gas-phase dissociative electron attachment e⁻ + ReO(NMe2) → Re(NMe2)⁻ + O
functional: PBE0-D3(BJ)//ωB97X-D3(BJ)
remark: not checked against measurements
minimum energy thermochemically required for the reaction at 0 K: 6.24 eV

amorphous-phase InGaZnO4, Ga atom (neighbours O at 1.83, 1.85, 1.85 and 1.92 Å; nearest metal Zn at 3.05 Å; 3.78 Å from the defect) at an O vacancy (charge +2; the missing O was bonded to 2 In, 1 Ga and 1 Zn; nearest metals Ga at 2.1 Å, In at 2.4 Å, Zn at 2.6 Å, In at 2.8 Å and Zn at 3.2 Å)
functional: r²SCAN
remark: such values missed their lab check; a learned potential made the glass; includes a lasting rearrangement of the glass
gallium-71 quadrupolar coupling C_Q: 13.0 MHz
quadrupolar asymmetry parameter ηQ: 0.41

TiN(001)/amorphous HfO2/TiN(001) with an excess of 5.2 O atoms nm⁻², added F atom (bonded to 1 Ti at 1.92 Å and 1 Hf at 2.61 Å with an angle of 129°; 1.9 Å into the amorphous HfO2 from the electrode's outer plane) at F on O's site (1.9 Å into the amorphous HfO2 from the electrode's outer plane) in a stack
functional: PBEsol ΔSCF on r²SCAN geometries
remark: atoms' shifts narrowly missed their lab check; one small model of the interface; the stack has a lower, rebuilt form; the oxide's binding energies are probably too high
F 1s BE (vs. EF, calibrated to one measured line): 683.96 eV

tetragonal (P42/nmc) ZrO2 with Y on 6.25% of the cation sites and compensating vacancies on 1.56% of the O sites, stress-free, one quasi-random Zr30Y2O63 cell
functional: HSE
remark: not checked against measurements
smallest of the three pseudocubic lattice parameters: 5.090 Å
intermediate edge length of the pseudocubic cell: 5.096 Å
longest edge of the pseudocubic cell: 5.180 Å